Calculated properties

Nb$_{3}$Ru$_{4}$Ge$_{4}$ (No. 71)
functional: SevenNet-l3i5 (machine-learned potential)
remark: doubtful: it relaxed to a cell whose proportions differ from the given one's by over 8%
shear modulus (Hill average): 40.62 GPa
Young's modulus (Hill average): 113.7 GPa
Poisson's ratio (Hill average): 0.400
longitudinal speed of sound in a polycrystal: 5.115 km/s
transverse speed of sound in a polycrystal: 2.092 km/s
elastic Debye temperature: 280.8 K

Al$_{2}$TeS$_{4}$ (No. 12), at the lattice parameters of In$_{2}$TeS$_{4}$
functional: rev-vdW-DF2
shear modulus (Hill average): 10.55 GPa
Young's modulus (Hill average): 23.12 GPa
Poisson's ratio (Hill average): 0.095

CuSn$_{2}$ (No. 225), at the lattice parameters of IrSn$_{2}$
functional: HSE12s
shear modulus (Hill average): 13.54 GPa
Young's modulus (Hill average): 38.63 GPa
elastic constant C11: 133.6 GPa
elastic constant C12: 65.31 GPa
elastic constant C44: 6.45 GPa
Poisson's ratio (Hill average): 0.427

rutile titanium dioxide
functional: PBEsol
shear modulus (Hill average): 110.2 GPa
Young's modulus (Hill average): 284.5 GPa
energy relative to the Pbcn structure: 6.87 meV/atom
Poisson's ratio (Hill average): 0.291
experiment: shear modulus = 113.1 GPa (rutile), Young's modulus = 283 GPa (rutile, ceramic), Poisson's ratio = 0.27 (rutile)